Calculated properties

| Crystal | Symmetry | System | Theory | Remark | Principal ⁸⁹Y hyperfine value (smallest in size) [MHz] | Principal ⁸⁹Y hyperfine value (middle in size) [MHz] | Principal ⁸⁹Y hyperfine value (largest in size) [MHz] |
|---|---|---|---|---|---|---|---|
| cubic Y2O3 | Ia-3 | Si on Y's site next to a vacancy of O, charge +2, spin 1/2, on the Y site with 6 O at a mean 2.28 Å, about C1 symmetry, nucleus: Y with 5 O at 2.20 to 2.51 Å, 4.01 Å from the atom with the most spin | DFT-HSE06 | hardly checked against measurements for such a metal; the orbital term is left out, and may be large; the isotropic part lacks core polarization | -58.1 | -58.6 | -74.6 |
| α-Al2O3 | R-3c | Y_{Al}–Y_{Al} complex, charge +2, spin 1, about C1 symmetry, nucleus: Y with 8 O at 2.07 to 2.99 Å, part of the defect, 4.27 Å from the atom with the most spin | DFT-HSE06 | the isotropic part lacks core polarization | -7.43 | -9.42 | -14.4 |
| monoclinic HfO2 | P21/c | Sn on Hf's site next to Y on Hf's site, charge 0, spin 1/2, about C1 symmetry, nucleus: Y with 7 O at 2.15 to 2.39 Å, part of the defect, 4.5 Å from the atom with the most spin | DFT-HSE06 | the isotropic part lacks core polarization | -8.22 | -8.28 | -16.0 |